{"compound": "a-InGaZnO₄ (cooling rate 270 K/ps)", "system": "O atom (bonded to 2 In and 1 Zn at 1.93 to 2.07 Å), pristine, quenched model 8", "method": "LAK on r²SCAN geometries", "remark": "such values missed their lab check; a learned potential made the glass", "¹⁷O quadrupole coupling constant (C_Q) [MHz]": 3.97}